DFT results

At the HSE06 level, a neutral Pb-on-Se antisite defect (next to 3 Ba, 2 Pb and 1 Sr) in Ba2SrPbSe4 (P2/m, monoclinic) (pure-element reservoirs, 32-atom supercell) shows a defect formation energy of 4.31 eV.
According to r2SCAN+D3(BJ)-ATM, a neutral Pt-on-Si antisite defect (site 1 of 2) in ordered TiPtGe0.5Si0.5 (R3m, rhombohedral) (pure-element reservoirs, 48-atom supercell) (remark: doubtful: it includes the strain energy of another functional's geometry) has a defect formation energy of 2.61 eV.
According to HSE06, a neutral Y-on-Al antisite defect in YPd2Al (P63/mmc, hexagonal) (pure-element reservoirs, 32-atom supercell) (remark: doubtful: it includes the strain energy of another functional's geometry) has a defect formation energy of 0.93 eV.
At the HSE06 level, a neutral Au-on-Sb antisite defect in BaAuSb (P63/mmc, hexagonal) (pure-element reservoirs, 24-atom supercell) (remark: doubtful: it includes the strain energy of another functional's geometry) shows a defect formation energy of 1.33 eV.
According to r2SCAN, a neutral Pd monovacancy in Mg6IrPd2 (P-3m1, trigonal) (pure-element reservoirs, 36-atom supercell) has a defect formation energy of 2.06 eV.
At the r2SCAN level, a neutral Zn monovacancy in LaAuZnAs2 (P3m1, trigonal) (pure-element reservoirs, 45-atom supercell) shows a defect formation energy of 0.78 eV.
At the LDA level, a neutral Sn monovacancy in strontium orthostannate (Sr2SnO4) (Pbam, orthorhombic) (pure-element reservoirs, 28-atom supercell) (remark: doubtful: it includes the strain energy of another functional's geometry) shows a defect formation energy of 11.37 eV.
According to r2SCAN, a neutral Ge-on-Ni antisite defect in Ni2HfGe2 (I4/mmm, tetragonal) (pure-element reservoirs, 25-atom supercell) has a defect formation energy of 2.39 eV.
At the PET-OMat-S+D3(BJ) (machine-learned potential) level, a neutral Y monovacancy in Y2CI2 (P-3m1, trigonal) (pure-element reservoirs, 45-atom supercell) shows a defect formation energy of 6.72 eV.
According to PBEsol, a neutral Sn monovacancy (site 3 of 3) in Sr2Pd3InSn4 (P-4m2, tetragonal) (pure-element reservoirs, 30-atom supercell) has a defect formation energy of 1.20 eV.
At the SevenNet-l3i5 (machine-learned potential) level, a neutral As vacancy in Na2ThAs2 (P-3m1) (45-atom cell, from the pure elements) shows a defect formation energy of 2.41 eV.
At the PBEsol level, a neutral Se monovacancy (site 3 of 3) in PtNb2Se6 (C2/m, monoclinic) (pure-element reservoirs, 27-atom supercell) (remark: doubtful: it includes the strain energy of another functional's geometry) shows a defect formation energy of 1.89 eV.
According to r2SCAN+D3(BJ), a neutral Se-on-W antisite (next to 6 S) in WMoSSe3 (P-6m2) (36-atom cell, from the pure elements) has a defect formation energy of 5.54 eV.
According to r2SCAN, a neutral Ti monovacancy (site 1 of 3) in Ti3TaAl8 (Amm2, orthorhombic) (pure-element reservoirs, 36-atom supercell) has a defect formation energy of 2.05 eV.
According to GAM, a neutral Fe monovacancy in quadruple perovskite Fe4Cu3CdO12 (pure-element reservoirs, 40-atom supercell) (remark: doubtful: it includes the strain energy of another functional's geometry) has a defect formation energy of 4.76 eV.
According to LDA, a neutral C monovacancy (next to 5 Nb and 1 Ti) in TiNb4TaC6 (P1, triclinic) (pure-element reservoirs, 36-atom supercell) (remark: doubtful: it includes the strain energy of another functional's geometry) has a defect formation energy of 0.29 eV.
According to HSE06, a neutral native Zn interstitial in BaCuZn2 (R-3m, rhombohedral) (pure-element reservoirs, 32-atom supercell) (remark: doubtful: it includes the strain energy of another functional's geometry) has a defect formation energy of 0.28 eV.
At the r2SCAN level, a neutral Si monovacancy in HfTiSi (Pnma, orthorhombic) (pure-element reservoirs, 24-atom supercell) shows a defect formation energy of 3.81 eV.
According to r2SCAN, a neutral Ga monovacancy (next to 1 Fe, 9 Ga and 1 Mn) in MnFeGa12 (Amm2, orthorhombic) (pure-element reservoirs, 28-atom supercell) (remark: doubtful: a label or description may not fit the structure that was computed) has a defect formation energy of -0.49 eV.
According to HSE06, a neutral In-on-Ga antisite defect (next to 4 N) in ordered In1.5Ga1.5N2As (Cm, monoclinic) (pure-element reservoirs, 36-atom supercell) (remark: doubtful: it includes the strain energy of another functional's geometry) has a defect formation energy of -0.16 eV.
At the r2SCAN level, a neutral Y-on-Ni antisite defect (site 2 of 4) in Y3Ni8Ag (Cm, monoclinic) (pure-element reservoirs, 36-atom supercell) shows a defect formation energy of 2.64 eV.
At the r2SCAN+rVV10 level, a neutral Cu monovacancy (next to 8 Cu and 2 Ni) in LaNiCu11 (P-1, triclinic) (pure-element reservoirs, 26-atom supercell) shows a defect formation energy of 1.31 eV.
According to r2SCAN+rVV10, a neutral native In interstitial in ordered In0.625Ga0.375Se0.875S0.125 (P1, triclinic) (pure-element reservoirs, 32-atom supercell) (remark: doubtful: it includes the strain energy of another functional's geometry) has a defect formation energy of 1.49 eV.
According to SevenNet-l3i5 (machine-learned potential), a neutral Nb monovacancy in NbWMoCo5 (Amm2, orthorhombic) (pure-element reservoirs, 32-atom supercell) has a defect formation energy of 1.82 eV.
At the PBEsol level, a neutral Fe-on-Sb antisite defect in Hf2FePtSb2 (I-42d, tetragonal) (pure-element reservoirs, 24-atom supercell) (remark: doubtful) shows a defect formation energy of 3.37 eV.
According to rev-vdW-DF2, a neutral Se-on-Cl antisite defect in SbSeCl (P21/m, monoclinic) (pure-element reservoirs, 24-atom supercell) (remark: doubtful: it includes the strain energy of another functional's geometry) has a defect formation energy of 1.49 eV.
According to rev-vdW-DF2, a neutral Ge monovacancy in Li4Sr3Ge2N6 (C2/m, monoclinic) (pure-element reservoirs, 45-atom supercell) (remark: doubtful: it includes the strain energy of another functional's geometry) has a defect formation energy of 6.94 eV.
At the WC level, a neutral As interstitial in Ga6AlAsSb6 (R3m) (42-atom cell, from the pure elements) (remark: doubtful: it includes the strain energy of another functional's geometry) shows a defect formation energy of 2.28 eV.
According to PBEsol, a neutral Te vacancy (next to 1 Cd, 1 Hg and 2 Mg) in Mg2Cd2HgTe5 (C2) (30-atom cell, from the pure elements) has a defect formation energy of 2.13 eV.
At the HSE06 level, a neutral Pd monovacancy (11-fold site) in TiPd5Si (P4/mmm, tetragonal) (pure-element reservoirs, 28-atom supercell) (remark: doubtful: it includes the strain energy of another functional's geometry) shows a defect formation energy of 2.46 eV.
According to r2SCAN, a neutral Sn-on-S antisite defect (site 3 of 7) in Pb4Sn3S7 (Imm2, orthorhombic) (pure-element reservoirs, 28-atom supercell) has a defect formation energy of 2.71 eV.
At the PBEsol level, a neutral Zn-on-Cd antisite defect (site 1 of 6) in Cd6ZnS2Se5 (R3m, rhombohedral) (pure-element reservoirs, 42-atom supercell) shows a defect formation energy of -0.20 eV.